Simulation summary

r2SCAN meta-GGA run on Mo-Ir-Al compound MoIr5Al4 [P4/mmm], neutral aluminum-on-molybdenum antisite (Al_{Mo}), 40 atoms per supercell finished: DOS within ~0.4 eV of EF = 0.267 states/eV per atom
r²SCAN+rVV10 run on lithium vanadium selenide LiVSe2 [R3m], iron substitutional on vanadium (Fe_{V}), 1 out of 7 finished: cell spin magnetic moment = 15 Bohr magnetons, largest local magnetic moment (spin contribution) = 3.502 Bohr magnetons